1. β-silicon nitride, C$_{\mathrm{Si}}$-O$_{\mathrm{N}}$, minimum-energy configuration at every charge state: hybrid DFT (HSE06) (remark: the supercell may bias an open shell's anisotropy; not checked against measurements) algebraically smallest eigenvalue of P$_{ij}$, the elastic dipole tensor, in the 0 charge state (positive if the crystal expands) -18.4 eV, P$_{2}$ (q = 0), elastic dipole tensor eigenvalue with P$_{1}$ ≤ P$_{2}$ ≤ P$_{3}$ (positive for expansion) -12.5 eV, highest principal component of the elastic dipole tensor, P$_{max}$ (charge state 0, positive for expansion of the host) 3.5 eV
2. aluminum arsenide, C$_{\mathrm{As}}$-O$_{\mathrm{As}}$, minimum-energy configuration at every charge state: DD-r2SCAN (remark: the pair may not be bound; not checked against measurements) lowest principal value of the elastic dipole tensor for q = -2, E$_{F}$ = E$_{VBM}$ (positive = expansive) -31.4 eV, middle eigenvalue of the elastic dipole tensor, charge state -2, E$_{F}$ at the valence band maximum (positive for lattice expansion) -28.2 eV, largest principal value of the elastic dipole tensor in charge state -2 with the Fermi level at the VBM (positive for lattice expansion) -14.8 eV
3. o-hafnium oxide (Pca2$_{1}$), O$_{\mathrm{i}}$-O$_{\mathrm{i}}$, minimum-energy configuration at every charge state: DD-r2SCAN (remark: not checked against measurements) lowest principal value of the elastic dipole tensor for q = -2, E$_{F}$ = E$_{VBM}$ (positive = expansive) 6.3 eV, middle eigenvalue of the elastic dipole tensor, charge state -2, E$_{F}$ at the valence band maximum (positive for lattice expansion) 20.7 eV, largest principal value of the elastic dipole tensor in charge state -2 with the Fermi level at the VBM (positive for lattice expansion) 34.2 eV
4. wurtzite ZnO (P63mc), Sb on Zn's site, in its lowest form at each charge: DFT (r2SCAN) (remark: not checked against measurements) lowest principal value of the elastic dipole tensor for q = +1, E$_{F}$ = E$_{VBM}$ (positive = expansive) 8.6 eV, middle eigenvalue of the elastic dipole tensor, charge state +1, E$_{F}$ at the valence band maximum (positive for lattice expansion) 12.6 eV, largest principal value of the elastic dipole tensor in charge state +1 with the Fermi level at the VBM (positive for lattice expansion) 12.8 eV
5. gallium nitride, B$_{\mathrm{Ga}}$ defect, minimum-energy configuration at every charge state: DFT (r2SCAN) (remark: not checked against measurements) algebraically smallest eigenvalue of P$_{ij}$, the elastic dipole tensor, in the 0 charge state (positive if the crystal expands) -16.3 eV, P$_{2}$ (q = 0), elastic dipole tensor eigenvalue with P$_{1}$ ≤ P$_{2}$ ≤ P$_{3}$ (positive for expansion) -16.3 eV, highest principal component of the elastic dipole tensor, P$_{max}$ (charge state 0, positive for expansion of the host) -15.9 eV
6. monoclinic gallium oxide, B$_{\mathrm{i}}$ defect, minimum-energy geometry along the jump path: hybrid DFT (HSE06) (remark: a rival form or path lies close; not checked against measurements) lowest principal value of the elastic dipole tensor for q = +3, E$_{F}$ = E$_{VBM}$ (positive = expansive) 3.7 eV, middle eigenvalue of the elastic dipole tensor, charge state +3, E$_{F}$ at the valence band maximum (positive for lattice expansion) 13.6 eV, largest principal value of the elastic dipole tensor in charge state +3 with the Fermi level at the VBM (positive for lattice expansion) 15.6 eV
7. silicon, Ga$_{\mathrm{Si}}$-In$_{\mathrm{Si}}$, minimum-energy configuration at every charge state: DFT (r2SCAN) lowest principal value of the elastic dipole tensor for q = -1, E$_{F}$ = E$_{VBM}$ (positive = expansive) 3.4 eV, middle eigenvalue of the elastic dipole tensor, charge state -1, E$_{F}$ at the valence band maximum (positive for lattice expansion) 11.2 eV, largest principal value of the elastic dipole tensor in charge state -1 with the Fermi level at the VBM (positive for lattice expansion) 11.2 eV
8. IGZO (P2/m), Li$_{\mathrm{Zn}}$ defect, no cation disorder, lowest-energy defect geometry at each charge: DD-r2SCAN (remark: not checked against measurements) lowest principal value of the elastic dipole tensor for q = -1, E$_{F}$ = E$_{VBM}$ (positive = expansive) -6.7 eV, middle eigenvalue of the elastic dipole tensor, charge state -1, E$_{F}$ at the valence band maximum (positive for lattice expansion) -2.1 eV, largest principal value of the elastic dipole tensor in charge state -1 with the Fermi level at the VBM (positive for lattice expansion) -0.8 eV
9. corundum (alumina), C$_{\mathrm{Al}}$-C$_{\mathrm{Al}}$, minimum-energy configuration at every charge state: DFT (r2SCAN) (remark: the supercell may bias an open shell's anisotropy; not checked against measurements) lowest principal value of the elastic dipole tensor for q = +4, E$_{F}$ = E$_{VBM}$ (positive = expansive) -9.3 eV, middle eigenvalue of the elastic dipole tensor, charge state +4, E$_{F}$ at the valence band maximum (positive for lattice expansion) -4.6 eV, largest principal value of the elastic dipole tensor in charge state +4 with the Fermi level at the VBM (positive for lattice expansion) 46.5 eV
10. aluminum nitride, Mg$_{\mathrm{Al}}$-H$_{\mathrm{i}}$, minimum-energy configuration at every charge state: DFT (r2SCAN) (remark: not checked against measurements) algebraically smallest eigenvalue of P$_{ij}$, the elastic dipole tensor, in the 0 charge state (positive if the crystal expands) 6.6 eV, P$_{2}$ (q = 0), elastic dipole tensor eigenvalue with P$_{1}$ ≤ P$_{2}$ ≤ P$_{3}$ (positive for expansion) 9.1 eV, highest principal component of the elastic dipole tensor, P$_{max}$ (charge state 0, positive for expansion of the host) 10.8 eV
11. HZO (Pc), Co$_{\mathrm{i}}$ defect, chemically ordered alloy, most stable configuration on the diffusion path: DFT (r2SCAN) (remark: a rival form or path lies close; the supercell may bias an open shell's anisotropy; not checked against measurements) lowest principal value of the elastic dipole tensor for q = +3, E$_{F}$ = E$_{VBM}$ (positive = expansive) 11.9 eV, middle eigenvalue of the elastic dipole tensor, charge state +3, E$_{F}$ at the valence band maximum (positive for lattice expansion) 14.7 eV, largest principal value of the elastic dipole tensor in charge state +3 with the Fermi level at the VBM (positive for lattice expansion) 35.4 eV
12. 4H-silicon carbide, Sn$_{\mathrm{Si}}$-V$_{\mathrm{Si}}$, minimum-energy geometry along the jump path: DFT (r2SCAN) (remark: a rival form or path lies close; the supercell may bias an open shell's anisotropy; not checked against measurements) algebraically smallest eigenvalue of P$_{ij}$, the elastic dipole tensor, in the 0 charge state (positive if the crystal expands) -17.1 eV, P$_{2}$ (q = 0), elastic dipole tensor eigenvalue with P$_{1}$ ≤ P$_{2}$ ≤ P$_{3}$ (positive for expansion) 1.7 eV, highest principal component of the elastic dipole tensor, P$_{max}$ (charge state 0, positive for expansion of the host) 12.6 eV
13. B20 cobalt monosilicide (P2$_{1}$3), Sb$_{\mathrm{Si}}$ defect: DFT (PBEsol) (remark: a doubtful electronic state; not checked against measurements) lowest principal value of the force dipole tensor (positive when it dilates the crystal) 13.1 eV, second-largest principal component of the elastic dipole tensor (positive if the defect expands the lattice) 13.1 eV, elastic dipole tensor, max. principal value (> 0 for expansion) 16.4 eV
14. bixbyite indium oxide (Ia$\bar{3}$), Sn$_{\mathrm{In}}$ defect, minimum-energy configuration at every charge state: hybrid DFT (HSE06) (remark: not checked against measurements) lowest principal value of the elastic dipole tensor for q = +1, E$_{F}$ = E$_{VBM}$ (positive = expansive) -2.8 eV, middle eigenvalue of the elastic dipole tensor, charge state +1, E$_{F}$ at the valence band maximum (positive for lattice expansion) -2.8 eV, largest principal value of the elastic dipole tensor in charge state +1 with the Fermi level at the VBM (positive for lattice expansion) -0.7 eV
15. C54-titanium disilicide, Al$_{\mathrm{Ti}}$-V$_{\mathrm{Ti}}$, minimum-energy geometry along the jump path: DFT (PBEsol) (remark: a rival form or path lies close; not checked against measurements) lowest principal value of the force dipole tensor (positive when it dilates the crystal) -6.1 eV, second-largest principal component of the elastic dipole tensor (positive if the defect expands the lattice) -1.0 eV, elastic dipole tensor, max. principal value (> 0 for expansion) 2.4 eV
16. baddeleyite (zirconia), Cr$_{\mathrm{Zr}}$ defect, minimum-energy configuration at every charge state: hybrid DFT (HSE06) (remark: the supercell may bias an open shell's anisotropy; not checked against measurements) algebraically smallest eigenvalue of P$_{ij}$, the elastic dipole tensor, in the 0 charge state (positive if the crystal expands) -14.1 eV, P$_{2}$ (q = 0), elastic dipole tensor eigenvalue with P$_{1}$ ≤ P$_{2}$ ≤ P$_{3}$ (positive for expansion) -6.7 eV, highest principal component of the elastic dipole tensor, P$_{max}$ (charge state 0, positive for expansion of the host) 0.1 eV